Task: estimate the GGA-PBE result for ordered In0.5Ga0.5Bi [P4_2/nmc].
Answer: lattice constant a 4.857 Å, c 9.868 Å, crystal density 8.595 g/cm^3, average nearest-neighbor distance 3.096 Å and min. internuclear distance 3.096 Å